Within LDA, an anatase cell of 8 TiO2 units with 1 of its titanium atoms replaced by zirconium ((101) film at -2% biaxial strain, space group Cm, the ideal anatase cell's axes) (remark: not checked against measurements; includes local shifts around the defects) is found to have a mean polar displacement of Ti along a of 0.023 Å, a mean polar displacement of Ti along b of 0.000 Å, a mean polar displacement of Ti along c of 0.001 Å and an ionic polarization from formal charges of 1.6 μC/cm². Within r²SCAN+rVV10, rutile TiO2 with 1 Al for Ti and 1 interstitial H in 8 formula units (lowest arrangement found, stress-free, space group P1, the ideal rutile cell's axes a ≤ b) (remark: not checked against measurements; undoped rutile TiO2 comes out much too soft; includes local shifts around the defects) is found to have a mean polar displacement of Ti along a of 0.041 Å, a mean polar displacement of Ti along b of 0.003 Å, a mean polar displacement of Ti along c of 0.048 Å and an ionic polarization from formal charges of 10.6 μC/cm². Within PBEsol, rutile TiO2 with 1 V for Ti and 1 N for O in 8 formula units (lowest arrangement found, stress-free, space group Cm, the ideal rutile cell's axes a ≤ b) (remark: not checked against measurements; undoped rutile TiO2 comes out much too soft; includes local shifts around the defects) is found to have a mean polar displacement of Ti along a of 0.006 Å, a mean polar displacement of Ti along b of 0.006 Å and a mean polar displacement of Ti along c of 0.084 Å. Within r²SCAN+rVV10, rutile TiO2 with 1 Ba for Ti and 2 interstitial H in 8 formula units (lowest arrangement found, stress-free, space group Cm, the ideal rutile cell's axes a ≤ b) (remark: not checked against measurements; the rutile cell is partly reconstructed; undoped rutile TiO2 comes out much too soft; includes local shifts around the defects) is found to have a mean polar displacement of Ti along a of 0.009 Å, a mean polar displacement of Ti along b of 0.017 Å, a mean polar displacement of Ti along c of 0.000 Å and an ionic polarization from formal charges of 5.8 μC/cm². Within LDA, perovskite BaTiO3 with 1 N and 1 F both substituting for O per 8 formula units (lowest-energy configuration found, zero stress, space group Cm, pseudocubic axes with a ≤ b ≤ c) (remark: not checked against measurements; includes local shifts around the defects) is found to have a mean polar displacement of Ti along a of 0.013 Å, a mean polar displacement of Ti along b of 0.013 Å and a mean polar displacement of Ti along c of 0.105 Å. Within PBEsol, SrTiO3 perovskite with 1 Ca on Ti sites and 1 oxygen vacancy per 4 f.u. (lowest-energy configuration found, zero stress, space group Cm, pseudocubic axes with a ≤ b ≤ c) (remark: not checked against measurements; the perovskite cell is partly reconstructed; an anion lies between two sites, so this means little; omits the quantum motion that keeps real SrTiO3 non-polar; includes local shifts around the defects) is found to have a mean polar displacement of Ti along a of 0.177 Å, a mean polar displacement of Ti along b of 0.022 Å and a mean polar displacement of Ti along c of 0.191 Å. Within LDA, SrTiO3 in its perovskite form ((001) film at +0.5% biaxial strain, space group Ima2, pseudocubic axes a ≤ b) (remark: not checked against measurements; its symmetry isn't settled; omits the quantum motion that keeps real SrTiO3 non-polar) is found to have a mean polar displacement of Ti along a of 0.038 Å, a mean polar displacement of Ti along b of 0.038 Å and a mean polar displacement of Ti along c of 0.000 Å. Within LDA, anatase TiO2 co-doped with 1 Gd substituting for Ti and 1 interstitial H per 8 formula units (lowest-energy configuration found, zero stress, space group P1, axes of the ideal anatase cell with a ≤ b) (remark: not checked against measurements; includes local shifts around the defects) is found to have a mean polar displacement of Ti along a of 0.024 Å, a mean polar displacement of Ti along b of 0.035 Å and a mean polar displacement of Ti along c of 0.049 Å. Zn-doped SrTiO3 perovskite (1 Zn replacing Sr per 4 f.u.) (stress-free, space group Pm, pseudocubic axes a ≤ b ≤ c) was studied in r²SCAN+rVV10 (remark: not checked against measurements; omits the quantum motion that keeps real SrTiO3 non-polar; includes local shifts around the defects), where its mean polar displacement of Ti along a equals 0.067 Å, its mean polar displacement of Ti along b equals 0.000 Å and its mean polar displacement of Ti along c equals 0.206 Å. Nd/Ta co-substituted rutile TiO2 (1 Nd and 1 Ta per 8 f.u., each replacing one Ti) (lowest-energy configuration in the search, zero-stress geometry, symmetry P1, a ≤ b along the parent rutile axes) was studied in r²SCAN+rVV10 (remark: not checked against measurements; functionals give different forms of the rutile cell; undoped rutile TiO2 comes out much too soft; includes local shifts around the defects), where its mean polar displacement of Ti along a equals 0.082 Å, its mean polar displacement of Ti along b equals 0.032 Å and its mean polar displacement of Ti along c equals 0.023 Å. Within PBEsol, Sn-doped SrTiO3 perovskite (6 Sn replacing Ti per 8 f.u.) (SQS, no configurational averaging, zero stress, space group: P21, pseudocubic axes: a ≤ b ≤ c) (remark: not checked against measurements; omits the quantum motion that keeps real SrTiO3 non-polar; includes local shifts around the defects) is found to have a mean polar displacement of Ti along a of 0.000 Å, a mean polar displacement of Ti along b of 0.000 Å, a mean polar displacement of Ti along c of 0.117 Å and an ionic polarization from formal charges of 5.0 μC/cm². Within r²SCAN+rVV10, BaTiO3 in its perovskite form (biaxially strained (001) film, ε = +1%, Amm2 structure, pseudocubic axes a_pc ≤ b_pc) (remark: not checked against measurements) is found to have a mean polar displacement of Ti along a of 0.138 Å, a mean polar displacement of Ti along b of 0.138 Å and a mean polar displacement of Ti along c of 0.000 Å.